monoclinic In3Ga2AlN6 in #8, S_N defect (next to 3 Ga and 1 In), 1 in 18; DFT (PBE); substitution energy: 0.5 eV
orthorhombic Si4C3Ge in #38, Sn_Ge defect, 1 in 4; DFT (PBEsol); substitution energy: 2.1 eV
orthorhombic Ta2F in #69, Se_F defect, 1 in 12; rev-vdW-DF2 (remark: doubtful: it includes the strain energy of another functional's geometry); substitution energy: 2.6 eV
TiPtNi2Si4 in Pm, Co substituting for Ni (site 1 of 2), 1 in 8; DFT (PBE); substitution energy: 0.1 eV